crystal; case; theory; Wiberg bond index (WBI) for Cu–N(ligand ring); Wiberg bond order of the Cu–O bond to the ligand's phenolic group; WBI(Cu–OH₂)
[Cu(C9H6NO)(H2O)] in aqueous solution; "distorted T-shaped, singlet, ligand bound by 1 phenolic O and 1 ring N; ligand, in any protonation state: 8-hydroxyquinolinate"; ωB97M-V/SMD//B3LYP-D4 with no outer waters; 0.23; 0.09; 0.17